Computed values

PBEsol+DMFT gives TaMo6 intermetallic (space group #148) a largest lasting moment of a d shell in the paramagnet of 0.000 μB, a largest instantaneous moment of a d shell of 1.747 μB and a mass enhancement of the quasiparticles of 1.088.

PET-MAD-S 1.6 (machine-learned potential) predicts that a Cd4ZnSSe4(11-20) slab (space group #160) (8.4 Å thick) has a surface energy of 0.4 J/m2.

r2SCAN predicts that a Cu2CdSiSe3Te(010) slab (space group #8) (4.1 Å thick) has an electron affinity of 4.0 eV.

optB88-vdW gives the neutral Si vacancy (V_Si) (site 3 of 3) in NbSi7C8 (space group #115) (64-atom cell, chemical potentials of the pure elements) (remark: doubtful: it includes the strain energy of another functional's geometry) a defect formation energy of 4.5 eV.

r2SCAN gives a Ca substitutional on Y (Ca_Y) (site 1 of 2) in yttrium carbide (Y3C) (space group #71) (sublattice concentration 1/27) a substitution energy of 0.6 eV.

r2SCAN gives a neutral Li-on-S antisite in Li2SO4 (space group Cmcm) (42-atom cell) a net spin moment of the cell of 5 μB and a largest spin moment on one atom of 1.250 μB.

WC predicts that the (110) surface plane of Pt3Au intermetallic (space group #47) (6.9 Å thick) (remark: doubtful: it includes the strain energy of another functional's geometry) has a surface energy of 1.6 J/m2.

HSE06 predicts that a neutral Mo vacancy in Mo2Si (space group I4/mcm) (24-atom cell) has a density of states within about 0.4 eV of the Fermi level of 0.485 states/eV per atom.

HISS predicts that a Tl2Cu2GeTe4(110) slab (space group #42) (4.1 Å thick) has a theoretical smallest direct gap of 1.395 eV.

HSE06 gives a Cd substitutional on Ca (Cd_Ca) in titanite-type CaGe2O5 (space group #15) (Cd doping level: 16.7%) a theoretical widest gap near the Fermi level of 4.386 eV and a theoretical gap between filled and empty levels of 4.386 eV.

r2SCAN predicts that a Pb3Sn2Se4Te(11-20) slab (space group #160) (8.6 Å thick) has a theoretical band gap of 1.1 eV.

PBEsol predicts that Fe4Co5Al3 (space group Imm2) has a mean distance from Co to its 8 nearest neighbours of 2.434 Å.

r2SCAN+D3(BJ) gives a neutral Ga-on-S antisite defect (Ga_S) (site 3 of 3) in Ga2TeS (space group #8) (36-atom simulation cell) a theoretical widest gap near the Fermi level of 0.248 eV and a theoretical gap between filled and empty levels of 0.000 eV.

r2SCAN predicts that ruthenium zinc silicide (Ru6ZnSi5) (space group #12) has a density of states within about 0.4 eV of the Fermi level of 0.282 states/eV per atom.

LDA predicts that an Ag substitutional on Cu (Ag_Cu) in copper tin sulfide (CuSn2S4) (space group #141) (sublattice concentration 1/4) (remark: doubtful: it includes the strain energy of another functional's geometry) has a substitution energy of 0.3 eV.

PBEsol predicts that ScMoO4F (space group #12) has a volume of 17 Å³/atom.

HSE06 gives the neutral Si vacancy (V_Si) in lanthanum copper silicide (La2Cu3Si) (space group #194) (36-atom simulation cell) a density of states within about 0.4 eV of the Fermi level of 0.360 states/eV per atom.

BLYP predicts that a (10-10)-oriented film of Fe3Sn intermetallic (thickness ≈ 9 Å) has a net moment of 1.7 μB/atom.

MACE-MPA-0 (machine-learned potential) predicts that a Ge substitutional on Ga (Ge_Ga) (site 1 of 2) in Fe2GaAl intermetallic (space group #221) (sublattice concentration 1/8) has a substitution energy of 0.0 eV.

optPBE-vdW gives the (100) surface of InGa2As2Sb (space group I-4m2) (4.2 Å film) an ionization energy of 5.0 eV.

PBEsol gives a W substitutional on Nb (W_Nb) (14-fold site) in Ti2Nb5Mo intermetallic (space group #139) (sublattice concentration 1/20) a density of states within about 0.4 eV of the Fermi level of 1.406 states/eV per atom.

PBEsol gives MgW4Ir5 intermetallic (space group #123) a volume of 15 Å³/atom.

PBEsol gives SrIr2In2 intermetallic (space group #69) a lattice constant a of 6.314 Å, a lattice constant b of 6.336 Å, a lattice constant c of 10.99 Å, a density of 10.60 g/cm³, a mean distance to the nearest neighbour of 2.728 Å and a mean distance from Sr to its 16 nearest neighbours of 3.464 Å.

DSH predicts that BaMnS2O8 (space group #148) has a theoretical widest gap near the Fermi level of 8.986 eV, a theoretical gap between filled and empty levels of 8.986 eV and a largest spin moment on one atom of 4.579 μB.

r2SCAN predicts that AlIn2GaPAs3 (space group Cm) has an energy of formation of -0.4 eV/atom.

PET-OMat-S (machine-learned potential) predicts that sodium palladium hydride (Na2PdH6) (space group #225) has a volume of 11 Å³/atom.

PBEsol gives a β-W(311) slab (5.1 Å thick) a surface energy of 3.8 J/m2. As measured, W (Im-3m) has a mean surface energy of 2.9 J/m² (crystal-vapor).

r2SCAN+rVV10 predicts that sodium lanthanum chloride (Na3LaCl6) (space group #148) has a hole mass (harmonic mean over directions) of 2.920 m_e.

PET-OMat-S (machine-learned potential) gives an Ag substitutional on Ni (Ag_Ni) (site 3 of 4) in Fe3Co2Ni7 intermetallic (space group #6) (sublattice concentration 1/14) a substitution energy of 1.3 eV.

vdW-DF predicts that the (110) surface of RbScO2 (space group I-42d) (10.5 Å film) (remark: doubtful: it includes the strain energy of another functional's geometry) has a surface energy of 1.1 J/m2.

TPSS predicts that a neutral Mo-on-Te antisite defect (Mo_Te) (site 1 of 2) in ZrMo3S6Te2 (space group #156) (36-atom simulation cell) has a density of states within about 0.4 eV of the Fermi level of 0.382 states/eV per atom.

PBEsol predicts that the (001) surface plane of vanadium cobalt arsenide (VCoAs) (space group #62) (6.8 Å thick) has a work function of 4.3 eV.